We ran HSE on Pt on Si's site next to interstitial Li in diamond cubic Si [Fd-3m] and found that its (1+/0) donor level above the valence band is 0.48 eV, its (1+/0) donor level below the conduction band is 0.66 eV, its (0/1-) acceptor level above the valence band is 0.87 eV and its (0/1-) acceptor level below the conduction band is 0.27 eV.
When Li at the Zn position in zinc-blende ZnTe is calculated with r2SCAN+rVV10 with HSE06 band edges, the (0/1-) acceptor level above the valence band is 0.07 eV and the (0/1-) acceptor level below the conduction band is 2.24 eV. When ZnTe (F-43m) is measured, the defect level above the valence band is 60.5 meV (for Li, acceptor) and the defect level above the valence band is 58 meV (for Li, acceptor, cation site).